Computed values

DFT-r2SCAN gives Pt substituting for Pd in PdNi3GeSi3 (space group R3) (1 in 4) a DOS within ~0.4 eV of E_F of 0.370 states/eV per atom. r²SCAN+SOC predicts that orthorhombic TaFeAs (space group Pnma, #62) has a DOS within ~0.4 eV of E_F of 0.469 states/eV per atom.